| compound | case | theory | remark | in-plane stress σ along the 5.19 Å cell vector (bulk reference at the same strain, + tensile, − compressive) [GPa] | in-plane stress σ orthogonal to the 5.19 Å cell vector (bulk reference at the same strain, + tensile, − compressive) [GPa] | magnitude of the in-plane shear stress along the 5.19 Å cell edge in the bulk crystal at the same strain [GPa] |
|---|---|---|---|---|---|---|
| a free-standing (001) film of 6 cation layers cut from tetragonal (P42/nmc) HfO2 | indexed on a 3.6 × 3.6 × 5.2 Å cell, at +3% biaxial strain, bare, held to its symmetry | r²SCAN+rVV10 | not checked against measurements | 17.40 | 17.40 | 0.02 |